Task: estimate the DFT (LDA) result for tetragonal Br4Cl2Cs2Sn (space group I4/mmm) (remark: doubtful).
Answer: orientationally averaged effective hole mass (harmonic average) 0.862 mₑ

Q: What does DFT-PBE give for orthorhombic ordered Sc0.5In0.5N (space group Pmm2) (biaxially strained by -0.75% in the (001) plane) (remark: doubtful)?
A: The orientationally averaged effective hole mass (harmonic average) is 0.493 mₑ.

Q: What does DFT-PBE give for rhombohedral B2MgO6Ti (space group R-3) (remark: doubtful)?
A: The orientationally averaged effective hole mass (harmonic average) is 1.870 mₑ.

Task: estimate the r²SCAN+D4 result for α-H2LiN (biaxially strained by -4.5% in the (110) plane) (remark: doubtful).
Answer: orientationally averaged effective hole mass (harmonic average) 4.318 mₑ

Task: estimate the DFT-PBEsol result for orthorhombic Nb2O5 (space group Pbam) (+0.5% axial strain in the [010] direction).
Answer: orientationally averaged effective hole mass (harmonic average) 4.528 mₑ, strain-induced change in total energy 0.047 meV per atom and σ_uniaxial (tensile > 0) 0.135 GPa

Task: estimate the GFN1-xTB (tight binding) result for tetragonal ordered Ge0.2Si0.8C (space group I-4m2) (-1.2% axial strain in the [110] direction) (remark: doubtful).
Answer: orientationally averaged effective hole mass (harmonic average) 0.698 mₑ

Task: estimate the GFN1-xTB (tight binding) result for GeC7 (space group P-43m).
Answer: orientationally averaged effective hole mass (harmonic average) 0.467 mₑ

Q: What does revPBE give for α-SSn (+1% axial strain in the [001] direction)?
A: The orientationally averaged effective hole mass (harmonic average) is 0.309 mₑ.
In experiments on unstrained SSn (orthorhombic, Pnma), the hole mass is 0.95 m_e (density-of-states).

Q: What does DFT-PBEsol give for orthorhombic O2Si (space group Pccn) (remark: doubtful)?
A: The orientationally averaged effective hole mass (harmonic average) is 2.297 mₑ.

Task: estimate the DFT (LDA) result for orthorhombic ordered Ti0.5Hf0.5O2 (space group Cmmm) (biaxially strained by -0.8% in the (001) plane).
Answer: orientationally averaged effective hole mass (harmonic average) 1.835 mₑ, strain-induced change in total energy 2.030 meV per atom and mean in-plane stress σ∥ (positive = tensile) -3.327 GPa

Q: What does DFT-PBE give for monoclinic ordered Mg0.4Zn0.6O (space group Cm) (biaxially strained by -1% in the (001) plane) (remark: doubtful)?
A: The orientationally averaged effective hole mass (harmonic average) is 0.727 mₑ.

Task: estimate the r²SCAN+rVV10 result for a sheet of VSeTe (+2% uniaxial strain along a shortest lattice vector) (remark: doubtful).
Answer: orientationally averaged effective hole mass (harmonic average) 0.872 mₑ

Q: What does DFT-PBE give for rhombohedral ordered In0.4Al0.6N (space group R-3m) (biaxially strained by +2.4% in the (0001) plane)?
A: The orientationally averaged effective hole mass (harmonic average) is 0.814 mₑ, the strain-induced change in total energy is 17.49 meV per atom and the mean in-plane stress σ∥ (positive = tensile) is 11.10 GPa.

Q: What does DFT-r2SCAN give for cubic HfKLaO6Ti (space group F-43m) (2 GPa) (remark: doubtful)?
A: The orientationally averaged effective hole mass (harmonic average) is 1.301 mₑ.

Task: estimate the r²SCAN+D3(BJ) result for trigonal ordered MoS1.5Te0.5 (space group P3m1) (remark: doubtful: the gap is so narrow that the bands may be inverted).
Answer: orientationally averaged effective hole mass (harmonic average) 0.970 mₑ

Task: estimate the DFT-PBE result for rhombohedral ordered Si0.5Sn0.5 (space group R3m).
Answer: orientationally averaged effective hole mass (harmonic average) 0.068 mₑ

Task: estimate the DFT (LDA) result for tetragonal AgORb (space group I4/mmm) (in the CsAgO lattice) (remark: doubtful).
Answer: orientationally averaged effective hole mass (harmonic average) 3.376 mₑ

Q: What does DFT (LDA) give for SiS2-type BeCl2 (+3.6% equibiaxial strain in (001), other strain components zero)?
A: The orientationally averaged effective hole mass (harmonic average) is 2.936 mₑ, the strain-induced change in total energy is 3.430 meV per atom and the mean in-plane stress σ∥ (positive = tensile) is 0.636 GPa.

Q: What does DFT (LDA) give for rhombohedral Mn3O6Ti (space group R3)?
A: The orientationally averaged effective hole mass (harmonic average) is 1.095 mₑ and the largest on-site spin moment is 4.438 μB.

Task: estimate the DFT-PBEsol result for Si5GeN8 (space group Pm) (+1.2% uniaxial strain along [010]).
Answer: orientationally averaged effective hole mass (harmonic average) 1.034 mₑ, strain-induced change in total energy 2.231 meV per atom and σ_uniaxial (tensile > 0) 5.488 GPa

Task: estimate the DFT-PBE result for orthorhombic Al3La2O9Y (space group Cmmm) (+3% equibiaxial strain in (001), other strain components zero) (remark: doubtful).
Answer: orientationally averaged effective hole mass (harmonic average) 0.891 mₑ

Q: What does r²SCAN+rVV10 give for orthorhombic Al4B4N7P (space group Pmm2)?
A: The orientationally averaged effective hole mass (harmonic average) is 1.088 mₑ.

Task: estimate the DFT-PBEsol result for tetragonal ordered Ga0.8Al0.2As (space group I-4).
Answer: orientationally averaged effective hole mass (harmonic average) 0.086 mₑ

Q: What does DFT-PBE give for trigonal C2SiTi (space group P3m1)?
A: The orientationally averaged effective hole mass (harmonic average) is 0.745 mₑ.